r2SCAN run on tetragonal LiTlTe2 (space group #122), temperature: 300 finished: lattice thermal conductivity along [001] at 300 K obtained by solving the BTE with r2SCAN force constants = 2.36 W m⁻¹ K⁻¹
r2SCAN run on orthorhombic PdPtS2 (space group #53), temperature: 300 finished: lattice thermal conductivity along [001] at 300 K obtained by solving the BTE with r2SCAN force constants = 43.05 W m⁻¹ K⁻¹
r2SCAN run on orthorhombic MgBeGeO4 (space group #62), temperature: 300 finished: lattice thermal conductivity along [001] at 300 K obtained by solving the BTE with r2SCAN force constants = 19.40 W m⁻¹ K⁻¹
r2SCAN+rVV10 run on trigonal Cu3ZrTeI5 (space group #144), temperature: 300 finished: lattice thermal conductivity along [001] at 300 K obtained by solving the BTE with r2SCAN force constants = 0.81 W m⁻¹ K⁻¹
r2SCAN+rVV10 run on NaAlSb4 (space group Pnma), temperature: 300 finished: lattice thermal conductivity along [001] at 300 K obtained by solving the BTE with r2SCAN force constants = 0.47 W m⁻¹ K⁻¹
r2SCAN+rVV10 run on rhombohedral Cu3VTeS3 (space group #160), temperature: 300, grain: 50 finished: lattice thermal conductivity along [001] at 300 K obtained by solving the BTE with r2SCAN force constants = 9.46 W m⁻¹ K⁻¹, fraction of lattice thermal conductivity κL retained in 50 nm grains at 300 K in r2SCAN with van der Waals interactions = 32 %
r2SCAN run on monoclinic CsHgSbTe3 (space group #9), temperature: 300 finished: lattice thermal conductivity along [001] at 300 K obtained by solving the BTE with r2SCAN force constants = 0.42 W m⁻¹ K⁻¹
r2SCAN run on orthorhombic silicon disulfide (space group #33), temperature: 300 finished: lattice thermal conductivity along [001] at 300 K obtained by solving the BTE with r2SCAN force constants = 8.33 W m⁻¹ K⁻¹
r2SCAN+rVV10 run on orthorhombic PbHfSe3 (space group #62), temperature: 300 finished: lattice thermal conductivity along [001] at 300 K obtained by solving the BTE with r2SCAN force constants = 0.50 W m⁻¹ K⁻¹
r2SCAN run on rhombohedral AuSiAs (space group #160), temperature: 300 finished: lattice thermal conductivity along [001] at 300 K obtained by solving the BTE with r2SCAN force constants = 17.48 W m⁻¹ K⁻¹
r2SCAN+rVV10 run on rhombohedral Mg2SeS (space group #166), temperature: 300 finished: lattice thermal conductivity along [001] at 300 K obtained by solving the BTE with r2SCAN force constants = 5.95 W m⁻¹ K⁻¹
r2SCAN run on sapphire (aluminum oxide), temperature: 300 finished: lattice thermal conductivity along [001] at 300 K obtained by solving the BTE with r2SCAN force constants = 38.80 W m⁻¹ K⁻¹ [experiment: thermal conductivity = 0.4 W/(cm K) (sapphire, single crystal, along c, 300 K)]